monoclinic hafnium oxide, point defect Si_Hf, charge +1, spin 1/2, about C1 symmetry, nucleus: O with 3 Hf at 2.07 to 2.19 Å and 1 O at 2.19 Å, with the most spin
functional: HSE06 hybrid DFT
¹⁷O HFC principal value Aii (lowest in magnitude): 8.13 MHz
intermediate-magnitude principal value of the ¹⁷O hyperfine tensor: 8.78 MHz
¹⁷O principal hyperfine coupling constant (largest in magnitude): -236 MHz
core spin-polarisation contribution to A_iso(¹⁷O): 69.7 MHz